Computed values

When rock salt ZnO with Li on 4.17% of the cation sites and Y on 4.17% of the cation sites (stress-free, one quasi-random Zn44Li2Y2O48 cell) is calculated with DFT (LDA) (remark: the same calculation in r2SCAN+rVV10 missed its lab check), the energy relative to the wurtzite phase is 165.8 meV per formula unit.

We ran DFT-r2SCAN on GaN in the flat-layer P6_3/mmc-type hexagonal structure (planarity imposed), with Mg on 16.7% and Sn on 16.7% of cation sites (zero stress, one Ga₃₂Mg₈Sn₈N₄₈ special quasirandom structure (SQS)) (remark: not checked against measurements) and found that its energy relative to the wurtzite phase is 353.0 meV per formula unit.

We ran DFT-r2SCAN on rock salt GaN with Zn on 16.7% of the cation sites and Ge on 16.7% of the cation sites (stress-free, one quasi-random Ga32Zn8Ge8N48 cell) (remark: the same calculation in r2SCAN+rVV10 missed its lab check) and found that its energy relative to the wurtzite phase is 857.7 meV per formula unit.

When zinc blende ZnO doped with Zr on 2.08% of cation sites, charge-compensated by cation vacancies on 2.08% of cation sites (zero stress, one Zn₄₆ZrO₄₈ special quasirandom structure (SQS)) is calculated with DFT-r2SCAN (remark: not checked against measurements), the energy relative to the wurtzite phase is 24.2 meV per formula unit.

We ran HSE06 on r2SCAN+rVV10 geometries on h-BN-like AlN with 16.7% Fe substitution on the cation sublattice, layers constrained to be planar (zero stress, one Al₄₀Fe₈N₄₈ special quasirandom structure (SQS)) (remark: not checked against measurements; an electronic state is unsure) and found that its energy relative to the wurtzite phase is 203.5 meV per formula unit.

We ran DFT (LDA) on ZnO in the flat-layer P6_3/mmc-type hexagonal structure (planarity imposed), with Na on 4.17% and Ga on 4.17% of cation sites (zero stress, one Zn₄₄Na₂Ga₂O₄₈ special quasirandom structure (SQS)) (remark: not checked against measurements) and found that its energy relative to the wurtzite phase is 108.9 meV per formula unit.

When layered hexagonal (held flat) Al0.67Sc0.33N with Ca on 8.33% of the cation sites and Ti on 8.33% of the cation sites (stress-free, one quasi-random Al24Sc16Ti4Ca4N48 cell) is calculated with r2SCAN+rVV10 (remark: not checked against measurements), the energy relative to the wurtzite phase is 54.1 meV per formula unit.

We ran DFT (LDA) on AlN in the flat-layer P6_3/mmc-type hexagonal structure (planarity imposed), with Li on 8.33% and V on 8.33% of cation sites (zero stress, one Al₄₀Li₄V₄N₄₈ special quasirandom structure (SQS)) (remark: not checked against measurements; a structure has almost no gap, so the k-mesh may be too coarse) and found that its energy relative to the wurtzite phase is 33.3 meV per formula unit.

We ran DFT (LDA) on rock salt ZnO with Ti on 4.17% of the cation sites and compensating vacancies on 4.17% of the cation sites (stress-free, one quasi-random Zn44Ti2O48 cell) (remark: the same calculation in r2SCAN+rVV10 missed its lab check) and found that its energy relative to the wurtzite phase is 146.3 meV per formula unit.

We ran DFT (LDA) on AlN in the flat-layer P6_3/mmc-type hexagonal structure (planarity imposed), with Zn on 8.33% and Ge on 8.33% of cation sites (zero stress, one Al₄₀Zn₄Ge₄N₄₈ special quasirandom structure (SQS)) (remark: not checked against measurements) and found that its energy relative to the wurtzite phase is 235.8 meV per formula unit.

We ran DFT-PBEsol on zinc blende ZnS with Ca on 4.17% of the cation sites (stress-free, one quasi-random Zn46Ca2S48 cell) (remark: not checked against measurements) and found that its energy relative to the wurtzite phase is -3.1 meV per formula unit.

When AlN in the flat-layer P6_3/mmc-type hexagonal structure (planarity imposed), with Ga on 4.17% and La on 4.17% of cation sites (zero stress, one Al₄₄Ga₂La₂N₄₈ special quasirandom structure (SQS)) is calculated with DFT-PBEsol (remark: not checked against measurements), the energy relative to the wurtzite phase is 233.6 meV per formula unit.